Calculated properties

Task: estimate the DFT (PBEsol) result for Pb₂AlNbO₆ (Fm3̄m) (-1.2% [110] uniaxial strain).
Answer: average electron effective mass 0.55 m0

Task: estimate the hybrid DFT (HSE06) result for KLiCdSe₂ (C2/m).
Answer: average electron effective mass 0.23 m0